According to vdW-DF3-opt1, neutral antisite yttrium on the thallium sublattice (Y_Tl) in AuCu3-type YTl3 in Pm-3m (supercell of 32 atoms, under thallium-rich conditions) (remark: doubtful: it includes the strain energy of another functional's geometry) has an E_f of 0.9 eV.
At the HSE level, neutral antisite ruthenium on the cobalt sublattice (Ru_Co) (next to 8 Al, 4 Co and 2 Ru) in orthorhombic intermetallic RuCoAl2 in Pmm2 (24 atoms per supercell, pure elements as reference) (remark: doubtful: it includes the strain energy of another functional's geometry) shows an E_f of -0.8 eV.
According to HSE, a neutral aluminum vacancy defect (v_Al) in tetragonal intermetallic Ti2WAl in P4/mmm (32 atoms per supercell, pure elements as reference) (remark: doubtful: it includes the strain energy of another functional's geometry) has an E_f of 3.5 eV.
At the HSE level, a neutral niobium vacancy defect (v_Nb) in trigonal potassium titanium niobium oxide K3TiNb2O9 in P-3m1 (30 atoms per supercell, pure elements as reference) (remark: doubtful: it includes the strain energy of another functional's geometry) shows an E_f of 17.9 eV.
At the GGA-PBEsol level, neutral antisite silicon on the gold sublattice (Si_Au) in hexagonal strontium gold silicide SrAuSi in P63/mmc (24 atoms per supercell, pure elements as reference) shows an E_f of -0.1 eV.
At the SevenNet-0 (machine-learned potential) level, neutral antisite titanium on the hafnium sublattice (Ti_Hf) in tetragonal Hf4TiCN4 in I4/m (30 atoms per supercell, pure elements as reference) shows an E_f of 0.1 eV.
According to GGA-PBEsol, a neutral Ar interstitial in Sc3NiAl5 in P31m (27-atom cell, from the pure elements) has an E_f of 6.1 eV.
According to r²SCAN, a neutral cadmium vacancy defect (v_Cd) (next to 2 Se and 2 Te) in monoclinic Cd2HgSeTe2 in Cm (36 atoms per supercell, pure elements as reference) has an E_f of 2.8 eV.
According to SevenNet-0 (machine-learned potential), a neutral Ag vacancy in Sc5Co2Ag in Fmmm (32-atom cell, from the pure elements) has an E_f of 1.2 eV.
At the OFR2 level, neutral antisite phosphorus on the indium sublattice (P_In) (next to 4 Sb) in trigonal In2Ga2PSb3 in P3m1 (32 atoms per supercell, pure elements as reference) (remark: doubtful: it includes the strain energy of another functional's geometry) shows an E_f of 1.5 eV.
According to r²SCAN, a neutral C vacancy in MgY2ScC in P4/mmm (30-atom cell, from the pure elements) has an E_f of 1.2 eV.
At the r²SCAN level, a neutral O vacancy (site 2 of 3) in MgSO4 in Pmn21 (24-atom cell, from the pure elements) shows an E_f of 2.9 eV.
According to HSE, neutral interstitial sulfur (S_i) in rhombohedral Sc8P3Te3S in R-3m (30 atoms per supercell, pure elements as reference) (remark: doubtful: it includes the strain energy of another functional's geometry) has an E_f of -4.5 eV.
At the r²SCAN level, neutral antisite platinum on the iron sublattice (Pt_Fe) (next to 8 Co) in monoclinic intermetallic Fe5Co7Pt2 in C2/m (28 atoms per supercell, pure elements as reference) shows an E_f of 0.5 eV.
At the r2SCAN+SOC level, a neutral silicon vacancy defect (v_Si) (next to 5 Si, 2 Ta and 3 W) in monoclinic tantalum tungsten silicide TaWSi4 in C2/m (36 atoms per supercell, pure elements as reference) (remark: doubtful: it includes the strain energy of another functional's geometry) shows an E_f of 2.8 eV.
According to OFR2, neutral antisite nickel on the zinc sublattice (Ni_Zn) (site 3 of 3) in orthorhombic intermetallic Ni4AuZn3 in Pmma (32 atoms per supercell, pure elements as reference) (remark: doubtful: it includes the strain energy of another functional's geometry) has an E_f of 0.7 eV.